r²SCAN run on Co2MoRh [Amm2] finished: electron occupation of the 4d subshell per molybdenum atom = 5.3, DOS-weighted average of E − E_F over occupied Mo 4d states = -3.18 eV, electron occupation of the 3d subshell per cobalt atom = 7.7, DOS-weighted average of E − E_F over occupied Co 3d states = -2.38 eV, electron occupation of the 4d subshell per rhodium atom = 8.2, DOS-weighted average of E − E_F over occupied Rh 4d states = -3.51 eV
r²SCAN+rVV10 run on As2CaRb2Zn [Ibam] finished: electron occupation of the 4p subshell per arsenic atom = 4.8, barycentre of the filled part of the As 4p band referenced to the valence band edge E_v = -1.23 eV
r²SCAN run on Pd2Cu3Au [P4/mmm] finished: electron occupation of the 4d subshell per palladium atom = 9.5, DOS-weighted average of E − E_F over occupied Pd 4d states = -2.64 eV, electron occupation of the 3d subshell per copper atom = 9.8, DOS-weighted average of E − E_F over occupied Cu 3d states = -2.22 eV, electron occupation of the 5d subshell per gold atom = 9.8, DOS-weighted average of E − E_F over occupied Au 5d states = -4.75 eV
r²SCAN run on CuGaIrV [F-43m] finished: electron occupation of the 3d subshell per vanadium atom = 3.9, barycentre of the filled part of the V 3d band referenced to the valence band edge E_v = -2.19 eV, electron occupation of the 5d subshell per iridium atom = 8.0, barycentre of the filled part of the Ir 5d band referenced to the valence band edge E_v = -3.55 eV, electron occupation of the 3d subshell per copper atom = 9.7, barycentre of the filled part of the Cu 3d band referenced to the valence band edge E_v = -3.25 eV
r²SCAN run on Pd8Sb2Sn [C2/m] finished: electron occupation of the 4d subshell per palladium atom = 9.4, DOS-weighted average of E − E_F over occupied Pd 4d states = -2.94 eV, electron occupation of the 5s subshell per tin atom = 1.3, DOS-weighted average of E − E_F over occupied Sn 5s states = -8.21 eV, electron occupation of the 5p subshell per tin atom = 2.6, DOS-weighted average of E − E_F over occupied Sn 5p states = -3.89 eV
r²SCAN run on Au6Ni [C2/m] finished: electron occupation of the 3d subshell per nickel atom = 8.9, DOS-weighted average of E − E_F over occupied Ni 3d states = -1.19 eV, electron occupation of the 5d subshell per gold atom = 9.7, DOS-weighted average of E − E_F over occupied Au 5d states = -4.36 eV
r²SCAN run on Cd3Er [Cmcm] finished: electron occupation of the 5d subshell per erbium atom = 2.8, DOS-weighted average of E − E_F over occupied Er 5d states = -1.72 eV, electron occupation of the 4d subshell per cadmium atom = 10, DOS-weighted average of E − E_F over occupied Cd 4d states = -9.14 eV
r²SCAN+rVV10 run on BiB4O6(OH)3 [P-1] finished: electron occupation of the 6s subshell per bismuth atom = 1.8, barycentre of the filled part of the Bi 6s band referenced to the valence band edge E_v = -7.62 eV, electron occupation of the 6p subshell per bismuth atom = 1.3, barycentre of the filled part of the Bi 6p band referenced to the valence band edge E_v = -3.48 eV, electron occupation of the 1s subshell per hydrogen atom = 0.4, barycentre of the filled part of the H 1s band referenced to the valence band edge E_v = -6.62 eV
r²SCAN run on TiMnGa2 [P4/mmm] finished: electron occupation of the 4p subshell per gallium atom = 2.5, DOS-weighted average of E − E_F over occupied Ga 4p states = -3.61 eV
r²SCAN+rVV10 run on C11H11NO5 [P-1] finished: electron occupation of the 2p subshell per carbon atom = 2.7, barycentre of the filled part of the C 2p band referenced to the valence band edge E_v = -4.27 eV, electron occupation of the 1s subshell per hydrogen atom = 0.7, barycentre of the filled part of the H 1s band referenced to the valence band edge E_v = -5.02 eV, electron occupation of the 2p subshell per oxygen atom = 4.4, barycentre of the filled part of the O 2p band referenced to the valence band edge E_v = -3.13 eV
r²SCAN run on CALYO [I4mm] finished: electron occupation of the 4d subshell per yttrium atom = 1.2, barycentre of the filled part of the Y 4d band referenced to the valence band edge E_v = -2.49 eV, electron occupation of the 3p subshell per aluminum atom = 0.7, barycentre of the filled part of the Al 3p band referenced to the valence band edge E_v = -3.94 eV, electron occupation of the 2p subshell per oxygen atom = 5.2, barycentre of the filled part of the O 2p band referenced to the valence band edge E_v = -2.13 eV
r²SCAN run on As2Sc3 [Pnma] finished: electron occupation of the 3d subshell per scandium atom = 1.9, DOS-weighted average of E − E_F over occupied Sc 3d states = -2.09 eV, electron occupation of the 4s subshell per arsenic atom = 1.6, DOS-weighted average of E − E_F over occupied As 4s states = -11.50 eV, electron occupation of the 4p subshell per arsenic atom = 4.1, DOS-weighted average of E − E_F over occupied As 4p states = -3.49 eV